Q: What does r²SCAN+rVV10 give for few-layer MoSe2 (5 layers, stacked AbA CaC AbA CaC AbA) (site order: bottom to top, uppercase = anion) (remark: not checked against measurements)?
A: The binding energy per pair of adjacent layers is 21.73 meV/Å^2.

Q: What does optB86b-vdW give for bilayer α-In2Se3 (tetrahedral sides facing away from each other) sliding from AbBcA BaCcB to AbBcA CbAaC stacking (strain: -4% biaxial, stacking order: bottom → top, anions: uppercase) (remark: not checked against measurements; a layer's own planes slip at some shifts, so it may keep its form only by symmetry; sensitive to the choice of valence shells)?
A: The energy per unit area required to separate the layers is 20.36 meV/Å^2 and the maximum interlayer shear stress is 329 MPa.

Q: What does rev-vdW-DF2 give for an antiparallel bilayer of SnS2 on H-MoTe2 sliding from AbA BaC to AbA CbA stacking (site letters run upward, cations lowercase and anions uppercase, layers constrained to equal in-plane lattice constants) (remark: not checked against measurements; rough, as the gap is nearly or fully closed; sensitive to the choice of valence shells)?
A: The interlayer E_bind for AbA BaC stacking is 20.95 meV/Å^2, the barrier to in-plane interlayer translation out of AbA BaC stacking is 25.74 meV per unit cell, the activation energy per unit area for sliding away from the AbA BaC registry is 2.304 meV/Å^2, the sliding barrier (out of AbA CbA stacking) is 18.65 meV per unit cell and the maximum interlayer shear stress τ_max (from AbA BaC stacking) is 539 MPa.

Task: estimate the DFT-LDA result for R-stacked bilayer WS2 sliding from the AbA BcB to the AbA CaC configuration (strain: +4% biaxial, stacking order: bottom → top, anions: uppercase) (remark: not checked against measurements; the LDA lacks long-range dispersion).
Answer: energy per unit area required to separate the layers 12.63 meV/Å^2

Q: What does r²SCAN+rVV10 give for an antiparallel bilayer of BN sliding from Ab Ba to Ab Cb stacking (site order: bottom to top, uppercase = anion) (remark: not checked against measurements)?
A: The interlayer binding energy (in Ab Ba stacking) is 19.58 meV/Å², the sliding barrier (out of Ab Ba stacking) is 5.71 meV per unit cell, the sliding barrier per area (out of Ab Ba stacking) is 1.056 meV/Å², the sliding barrier (out of Ab Cb stacking) is 1.80 meV per unit cell and the peak interlayer shear stress (out of Ab Ba stacking) is 309 MPa.

Q: What does optB86b-vdW give for R-stacked bilayer WSe2 sliding from the AbA BcB to the AbA CaC configuration (strain: +2% biaxial, stacking order: bottom → top, anions: uppercase) (remark: not checked against measurements; sensitive to the choice of valence shells)?
A: The energy per unit area required to separate the layers is 24.32 meV/Å^2, the interlayer slip barrier is 17.30 meV per unit cell, the sliding energy barrier per unit area is 1.767 meV/Å^2 and the maximum interlayer shear stress is 461 MPa.

Q: What does r²SCAN+rVV10 give for a 4-layer stack of InSe in AbbA BccB AbbA BccB stacking (site order: bottom to top, uppercase = anion) (remark: not checked against measurements)?
A: The binding energy per pair of adjacent layers is 14.89 meV/Å^2, the potential step ΔV (upper minus lower vacuum) is -0.9 mV and the perpendicular 2D polarization P⊥ (positive from bottom to top) is -0.008 pC/m.

Task: estimate the DFT-LDA result for a stack of MoSe2, MoSe2 and WSe2 (bottom to top) in AbA BcB CaC stacking (site letters run upward, cations lowercase and anions uppercase, layers constrained to equal in-plane lattice constants) (remark: not checked against measurements; the LDA lacks long-range dispersion).
Answer: binding energy per pair of adjacent layers 12.84 meV/Å^2

Q: What does DFT-LDA give for an antiparallel bilayer of PtS2 sliding from AbC AcB to AbC BaC stacking (at -4% biaxial strain, sites lettered from the bottom, anions in capitals) (remark: not checked against measurements; the LDA lacks long-range dispersion)?
A: The energy per unit area required to separate the layers is 12.48 meV/Å^2.

Q: What does rev-vdW-DF2 give for monolayer PtS2 on a polar monolayer of α-In2Se3 (2×2 on √3×√3 cells, rotated by 30°, the polar layer strained to fit, the polar layer's dipole towards PtS2, which lies on its fourfold side) (remark: not checked against measurements)?
A: The energy per unit area required to separate the layers is 13.66 meV/Å^2, the vertical distance between the nearest atomic planes of adjacent layers is 3.270 Å and the electrostatic potential step ΔV (upper minus lower vacuum) is 1.013 V.

Task: estimate the r²SCAN+rVV10 result for a 4-layer stack of MoSi2N4 in AbBcBbA BcCaCcB CaAbAaC AbBcBbA stacking (site order: bottom to top, uppercase = anion) (remark: not checked against measurements).
Answer: binding energy per pair of adjacent layers 26.80 meV/Å^2, potential step ΔV (upper minus lower vacuum) 394.4 mV and perpendicular 2D polarization P⊥ (positive from bottom to top) 3.492 pC/m

Task: estimate the rev-vdW-DF2 result for monolayer WS2 on a polar monolayer of CuInP2Se6 (2×2 on 1×1 cells, the polar layer strained to fit, the polar layer's dipole away from WS2, which lies on its side without the Cu) (remark: not checked against measurements).
Answer: energy per unit area required to separate the layers 17.45 meV/Å^2, vertical distance between the nearest atomic planes of adjacent layers 3.350 Å and electrostatic potential step ΔV (upper minus lower vacuum) -0.380 V